Calculated properties

Compound, Space group, Case, Method, Result
Sr₁₄Ge₁₁N₆, Pmmn, "(001)-oriented surface, another cut", r²SCAN+rVV10, vacuum work function 3.0 eV
rock-salt TaC, Fm-3m, -, "r²SCAN, harmonic", "softest optical mode frequency at the Γ point (r2SCAN, negative for an unstable mode) 541 cm^-1; frequency of the top phonon branch at Γ at the r2SCAN level, ignoring LO-TO splitting 541 cm^-1; minimum r2SCAN phonon frequency at cell-doubling zone-boundary points (negative if imaginary) 75 cm^-1; frequency of the leading phonon instability in r²SCAN (negative, 0 if no mode is unstable) 0 cm^-1; max. phonon freq. (r2SCAN) 676 cm^-1; r2SCAN phonon frequency averaged over all modes 370 cm^-1"
TiVTc4, P4/mmm, spin-orbit: if heavy, r²SCAN, "Allen-Dynes logarithmic average frequency ω_ln (r2SCAN, any SOC correction included) 21.9 meV; intrinsic London penetration depth from r²SCAN, with any correction for spin-orbit coupling 47 nm; intrinsic coherence length ξ_0 (r²SCAN, SOC-corrected where applicable) 220 nm; superconducting gap variation across the Fermi surface (r2SCAN, SOC-corrected where applicable) 43 %; product λ⟨ω²⟩ of EPC constant and mean square phonon frequency in r2SCAN, with any SOC correction 287 meV²"
W₂HfN₄, Pmc2₁, (121)-oriented surface, r²SCAN, surface energy σ 2.6 J m-2
AlCo₂Ge₂, P4̄c2, -, r²SCAN+rVV10, maximum magnetic moment on an individual atom 0.60 Bohr magnetons; saturation magnetisation μ_0M_s 0.17 T; spin polarization ratio at the Fermi energy (absolute value) 93 %; energy of the lowest non-ferromagnetic order relative to the ferromagnetic state 26 meV per magnetic atom
niobium iron antimonide, F4̄3m, -, "derived from AMSET without the carriers' screening of phonons (r²SCAN's bands fitted to HSE06's, with spin-orbit coupling), and from the phonons' Boltzmann equation (r²SCAN)", "ZT_max (p-type, T = 900 K, κ_ph scaled from 300 K) 0.69"
Cs2PtIr2Te6, P-31m, "temperature: 300, bands: hse06, carriers: holes, doping: 19", r²SCAN's bands fitted to HSE06's (with spin-orbit coupling), input bandgap (HSE06+SOC) 0.78 eV
Sn₁₂Pt₄Ca, Im3̄, -, r²SCAN, "ω_p,mid/ω_p,max (principal values) 1; solar absorptance α_s (flat surface) 35 %; light transmittance τ_v of a layer of thickness 10 nm under daylight illumination 19 %; localized surface plasmon resonance quality factor −ε_1/ε_2 at 633 nm 0.00; reflectance (633 nm) 49 %; difference in %R between polarizations (λ = 633 nm) 0 points"
Sn₂Be₃P₄Se, P1, -, DD-r²SCANH with spin-orbit coupling, theoretical bandgap energy 1.9 eV
Al₁₁Cu₅Li₁₆, I4̄3m, -, r²SCAN, mass per unit volume 2.62 g cm⁻³; E_hull (compound itself excluded from the hull) 17 meV atom⁻¹; E_coh 2.83 eV atom⁻¹; Fermi-level density of states 0.22 per eV per atom
Pt₅Ba, P6/mmm, (213̄1)-oriented surface, r²SCAN, surface energy σ 1.5 J m-2
Cr₃Al₂Ca₃O₁₂, Ia3̄d, -, r²SCAN+U, enthalpy of formation -2.8 eV atom⁻¹
LiZn2AlS4, I-4, "temperature: 600, bands: hse06, doping: 21", "Boltzmann transport with scattering in proportion to the density of states (r²SCAN's bands fitted to HSE06's, with spin-orbit coupling)", Seebeck coefficient α with DOS-proportional scattering at a p-type doping level of 10²¹ cm⁻³ and 600 K 96 μV K⁻¹
ordered Sn₀.₂₅Ge₀.₂₅Si₀.₅, I4̄2d, -, HSE, theoretical bandgap energy 1.0 eV
marcasite-type ruthenium diarsenide, Pnnm, "temperature: 300, bands: hse06, carriers: electrons, doping: 19", phonons at Γ and the response to a field (r²SCAN), "relative permittivity ε_r (static, AMSET input) 31.7; effective polar-mode energy E_po 36 meV"
In₃ZnAs₃Te, R3m, (011̄2)-oriented surface, r²SCAN+rVV10, surface energy σ 0.7 J m-2